First-principles data

compound	case	method	remark	highest harmonic wavenumber of H [cm-1]	Bader charge of H [e]
H_i in amorphous InGaZnO4 with a low mass density of 5.24 g/cm³	charge: -1, H–Ga bond: 1.56 Å, H–Zn bond: 2.13 Å, nearest O to H: 2.55 Å	DFT (r2SCAN)	a learned potential made the glass; this method's wavenumbers just missed their lab check	1919	-0.43
a-In-Ga-Zn-O (In:Ga:Zn = 4:1:1) containing an H_i defect	charge: -1, H–Zn bond: 1.66 Å, H–In bond: 2.07 Å, nearest O to H: 2.55 Å	DFT (r2SCAN)	a learned potential made the glass; this method's wavenumbers just missed their lab check	1417	-0.45
interstitial H in amorphous Ga-Zn oxide (Ga:Zn = 1:5)	charge -1, with H bonded to Zn at 1.64 Å, Zn at 1.78 Å, Zn at 1.95 Å, and 2.68 Å from the nearest O	DFT (r2SCAN)	a learned potential made the glass; this method's wavenumbers just missed their lab check	1609	-0.47
an O vacancy holding one H in amorphous Ga2O3	charge +1, with H bonded to Ga at 1.51 Å, and 2.29 Å from the nearest O	DFT (r2SCAN)	a learned potential made the glass; this method's wavenumbers just missed their lab check	2177	-0.29
a-In-Ga-Zn-O (In:Ga:Zn = 1:3:6) containing an H_i defect	in charge state -1, with hydrogen bound to three zinc atoms (1.69, 1.91, 2.00 Å) and 2.58 Å from the nearest oxygen	DFT (r2SCAN)	a learned potential made the glass; this method's wavenumbers just missed their lab check	1260	-0.45
O vacancy holding one H in amorphous In-Ga oxide (In:Ga = 2:1)	charge: -1, H–Ga bond: 1.53 Å, H–In bond: 2.38 Å, nearest O to H: 2.40 Å	DFT (r2SCAN)	a learned potential made the glass; this method's wavenumbers just missed their lab check	2069	-0.44
interstitial H in amorphous In-Ga-Zn oxide (In:Ga:Zn = 2:1:3)	charge -1, with H bonded to Zn at 1.61 Å, Zn at 1.86 Å, Zn at 2.12 Å, and 2.37 Å from the nearest O	DFT (r2SCAN)	a learned potential made the glass; this method's wavenumbers just missed their lab check	1558	-0.42
one H substituting for O in amorphous In-Ga-Zn oxide (In:Ga:Zn = 1:4:1)	H sitting 1.56 Å from the Ga it is bonded to, first O neighbour of H at 2.83 Å, defect in the +1 charge state	DFT (r2SCAN)	a learned potential made the glass; this method's wavenumbers just missed their lab check	1881	-0.40
a-In-Ga-Sn-O (In:Ga:Sn = 4:1:1) containing an H_i defect	q = -1, H–In = 1.80 and 1.89 Å, nearest O at 2.43 Å from H	DFT (r2SCAN)	a learned potential made the glass; this method's wavenumbers just missed their lab check	1697	-0.41
interstitial H in amorphous In-Zn oxide (In:Zn = 1:5)	charge -1, with H bonded to In at 1.78 Å, and 2.61 Å from the nearest O	DFT (r2SCAN)	a learned potential made the glass; this method's wavenumbers just missed their lab check	1551	-0.41